DFT results

DFT (LDA) predicts that ScIn₃Ga₂N₆ (Cm, no. 8) (remark: doubtful) has a harmonic average of the effective mass of holes over crystal directions of 1.234 m0. optB88-vdW gives K₂PtCl₄ (P4/mmm, no. 123) (remark: doubtful) a harmonic average of the effective mass of holes over crystal directions of 2.033 m0. DFT (LDA) predicts that WMoS2Se2 (P-6m2) (+1% uniaxial strain along [1-100]) has a harmonic average of the effective mass of holes over crystal directions of 0.693 m0, an E(ε) − E(0) of 1.223 meV/atom and a uniaxial stress (tension positive) of 2.141 GPa. vdW-DF-cx gives LaYAl2O6 (P4/mmm) a harmonic average of the effective mass of holes over crystal directions of 1.341 m0. DFT-PBEsol predicts that GeSi9 (Imm2) has a harmonic average of the effective mass of holes over crystal directions of 0.205 m0. DFT-PBE gives Mg3Zn5Te8 (Pm) a harmonic average of the effective mass of holes over crystal directions of 0.352 m0. DFT-PBEsol gives Na₂SnPbI₆ (P4/mmm, no. 123) a harmonic average of the effective mass of holes over crystal directions of 0.051 m0. DFT (LDA) gives Sc₃InAl₂N₆ (Cm, no. 8) ((001)-plane biaxial strain: +1.5%, cell clamped out of plane) (remark: doubtful) a harmonic average of the effective mass of holes over crystal directions of 0.612 m0. DFT-PBE gives SrBiSbO6 (P312) a harmonic average of the effective mass of holes over crystal directions of 3.928 m0. DFT-PBEsol gives Ba₃SrSn₂O₈ (Amm2, no. 38) (remark: doubtful) a harmonic average of the effective mass of holes over crystal directions of 1.417 m0. DFT-r2SCAN gives Mg₃Zn₅S₈ (Pm, no. 6) (under biaxial strain of -2% in the (100) plane) a harmonic average of the effective mass of holes over crystal directions of 0.545 m0, an E(ε) − E(0) of 6.440 meV/atom and an average in-plane normal stress (+ tensile, − compressive) of -2.421 GPa. PBE+D3(BJ) gives high quartz (SiO₂) ([11̄00]–[112̄0] shear strain: +2.25%) (remark: doubtful) a harmonic average of the effective mass of holes over crystal directions of 3.052 m0. DFT-PBE predicts that Sr₂ZrTiO₆ (I4/m, no. 87) (under biaxial strain of +3% in the (110) plane) (remark: doubtful) has a harmonic average of the effective mass of holes over crystal directions of 1.874 m0. DFT (LDA) predicts that SnPbO₃ (Amm2, no. 38) (under biaxial strain of -1.2% in the (001) plane) has a harmonic average of the effective mass of holes over crystal directions of 0.786 m0 and an average in-plane normal stress (+ tensile, − compressive) of -3.755 GPa. DFT-r2SCAN gives BeZn3Se4 (R3m) (on the lattice of BeZn3S4) a harmonic average of the effective mass of holes over crystal directions of 0.335 m0. DFT-PBE gives Sr₂HfTiO₆ (Amm2, no. 38) (remark: doubtful) a harmonic average of the effective mass of holes over crystal directions of 1.361 m0.